DFT results

Crystal & Space group & Functional & Formation energy [eV atom⁻¹] \\
\hline
Sc₄AgAl₃ & No. 139 & r2SCAN-L & -0.4 \\